[r²SCAN+rVV10, from the optical spectrum] Ir3 La5 Ni2 [Immm, No. 71], wavelength: 2000, thickness: 10: intraband plasma frequency = 3.06 eV